Calculated properties

## SrCdP4O12 [P21/c]
r²SCAN+SOC results
energy separation of the spin-split valence bands: 0.00 meV
spin-splitting parameter α of the valence band: 0.00 eV Å
spin-splitting energy ΔE (CB): 0.00 meV
conduction-band spin-splitting coefficient α: 0.00 eV Å